Calculated properties

At the BEEF-vdW level, Mn substituting for Ge (site 1 of 5) in Ge7C in Pmm2 (1 in 56) (remark: doubtful: it includes the strain energy of another functional's geometry) shows a ΔE_sub of 1.14 eV. At the PET-OMat-S (machine-learned potential) level, the nickel zinc arsenide Ni5Zn2As in I4/mmm shows an enthalpy of formation of -0.20 eV per atom. According to PBEsol, YScGa6Al4N12 in C2 (remark: doubtful: it relaxed to a cell whose proportions differ from the given one's by over 8%) has a theoretical E_gap of 2.22 eV. At the HSE06 level, BaSr2Fe2SnO9 in P-3m1 shows an atomic volume of 12.3 Å3/atom. At the PBEsol level, a (010)-oriented surface of lanthanum manganese nitride La3Mn2N5 in Immm (3.7 Å thick film) (remark: not the ground state) shows a magnetic moment per atom of 0.52 Bohr magnetons per atom. According to r²SCAN, Cr2Fe in Fmmm has an enthalpy of formation of 0.26 eV per atom. According to LDA, Cs2AlH4F in P4/mmm (remark: doubtful: it includes the strain energy of another functional's geometry) has an enthalpy of formation of -0.96 eV per atom. According to PBEsol, a (11-20)-oriented surface of GaAlAsSb in R3m (6.3 Å thick film) (remark: doubtful: the gap is so narrow that the bands may be crossed or inverted) has a theoretical E_gap of 0.07 eV. According to AM05, a (100)-oriented surface of Mg2Au2Ag3 intermetallic in C2/m (8.8 Å thick film) (remark: doubtful: it includes the strain energy of another functional's geometry) has a surface energy γ of 1.35 J/m². According to PBEsol, Mg2PtSn intermetallic in P63/mmc has a DOS within ~0.2 eV of EF of 0.214 states/eV per atom. At the mBEEF level, Ti2NbRu3 intermetallic in P4/mmm shows an enthalpy of formation of -0.67 eV per atom. At the HSE06 level, AcLaTl2Te2Se2 in P2/m shows a mean bond length at the Se site for 6-fold coordination of 3.352 Å and a mean bond length at the Te site for 6-fold coordination of 3.335 Å. At the LDA level, C replacing P (C_P) (site 2 of 2) in Ga5AlP2As4 in P3m1 (1 in every 8 substituted) shows a theoretical widest gap in the density of states around EF of 0.562 eV and a theoretical gap between the highest occupied and lowest unoccupied levels of 0.000 eV. At the WC level, the (010) surface of In2PSb in P21/m (5.5 Å film) (remark: doubtful) shows a WF of 4.61 eV. According to BLYP, a (110)-oriented surface of Sc2NbZn intermetallic in P4/mmm (4.3 Å thick film) has a DOS within ~0.2 eV of EF of 1.047 states/eV per atom. According to PET-OMat-S (machine-learned potential), the (10-11) surface of Fe3Ga2 in R-3m (6.7 Å film) has a surface energy γ of 1.55 J/m². At the r²SCAN level, neutral Mg on the Pd site (Mg_Pd) in Mg3Pd2AuGa3 intermetallic in P-62m (relative to the pure elements, supercell of 27 atoms) shows a ΔEf of 1.62 eV. At the r²SCAN level, a (100)-oriented surface of silver indium sulfide AgInS2 in Pna21 (7.0 Å thick film) shows an electron affinity χ of 4.52 eV. According to PBEsol+D3(BJ), a (11-20) slab of beryllium zinc sulfide BeZnS2 (approximately 7 Å thick, {110} in cubic notation) has a theoretical minimum vertical band gap of 3.305 eV. According to r²SCAN, a neutral native In interstitial (In_i) in platinum indium phosphide Pt8In2P in P4/mmm (33-atom host supercell) has a largest atomic shift in the host crystal of 0.145 Å. According to HSEsol, a (10-10)-oriented surface of Sc3AgIn2 intermetallic in P-3m1 (8.5 Å thick film) (remark: doubtful: it includes the strain energy of another functional's geometry) has a surface energy γ of 1.32 J/m². At the PBEsol level, In5Ga2P3As4 in Cm shows a theoretical gap between the highest occupied and lowest unoccupied levels of 0.000 eV. At the PBEsol level, a neutral Cr vacancy defect (v_Cr) in CrPt intermetallic in P4/mmm (32-atom host supercell) (remark: not the ground state; doubtful) shows an average outward displacement of the defect's nearest neighbors of -0.009 Å and a largest atomic shift in the host crystal of 0.014 Å. According to LDA, Pb replacing Si (Pb_Si) (5-fold site) in magnesium silicide Mg5Si3 in I4/mcm (4.17% Pb substitution) has a DOS within ~0.4 eV of EF of 0.358 states/eV per atom.